Calculated properties

Pt3Au (P4/mmm), In incorporated on the Au sublattice, 25% In-doped | r2SCAN+rVV10 (remark: doubtful) | density of states within about 0.4 eV of the Fermi level 1.050 states/eV per atom
WPt12Cu3 (P4/mmm), Ni substituting for Pt (site 5 of 5), 8.33% Ni | DFT (PBEsol) | density of states within about 0.4 eV of the Fermi level 0.918 states/eV per atom | spin polarisation near the Fermi level -4.86 % | net spin moment of the cell 0.773 μB | largest spin moment on one atom 0.434 μB